- Ce-Os compound CeOs₂ (P6₃/mmc, hexagonal): r2SCAN formation energy -0.23 eV per atom
- Cu₃AlO₆ (copper aluminum oxide) (R-3m, rhombohedral): r2SCAN volume 13.0 Å³ per atom
- ordered CdCr₂Te₀.₅S₃.₅ (R3m, rhombohedral): r2SCAN bulk modulus 82 GPa
- CdCoCr₄S₈ (cadmium cobalt chromium sulfide) (F-43m, cubic): r2SCAN formation energy -0.97 eV per atom
- Ti₃FeCo₄B₂ (titanium iron cobalt boride) (P4/mbm, tetragonal), compare: mixture: BEEF-vdW formation energy in BEEF-vdW -0.516 eV per atom, spread of the formation energy over BEEF-vdW's ensemble 0.062 eV per atom, spread of the energy above the mixture of its competing phases 53 meV per atom, share of the ensemble in which it lies below the mixture of its competing phases 68 %
- NbSe (niobium selenide) (Pnma, orthorhombic): r2SCAN+rVV10 density 6.62 g/cm³, energy above competing phases 44 meV/atom, cohesive energy 5.60 eV/atom, states at Fermi level 0.27 per eV per atom
- LaScGe₂ (lanthanum scandium germanide) (Pnma, orthorhombic), spin polarisation off: r2SCAN computed band gap 0.00 eV
- Fe3Co2Rh (P4/mmm): r2SCAN+rVV10 formation energy -0.21 eV per atom
- cuprite-type Au₂O, spin polarisation off: r2SCAN formation energy 0.06 eV per atom
- MgNi₇Co₂O₈(BO₃)₂ (P2/m, monoclinic): HSE06 density 5.49 g/cm³, energy above competing phases 58 meV/atom
- Cs4SnGe8 (Pmn21): r2SCAN formation energy -0.22 eV per atom
- MgBe2S3 (Cc): AFQMC on cohesion (against r2SCAN) correction by AFQMC to the cohesive energy 0.00 eV per atom
- ZnGa2SnN4 (Pna21): r2SCAN formation energy -0.36 eV per atom
- Y2FeMoO6 (R3): r2SCAN+U largest atomic moment 3.94 μB, magnetisation 0.19 T, lead of parallel spins over the best other order -139 meV per magnetic atom
- YAuF₆ (yttrium gold fluoride) (Pna2₁, orthorhombic): r2SCAN formation energy -2.83 eV per atom
- ScZrTa3WC4 (R3m): r2SCAN density 11.51 g/cm³, energy above competing phases 47 meV/atom, cohesive energy 7.90 eV/atom, states at Fermi level 0.32 per eV per atom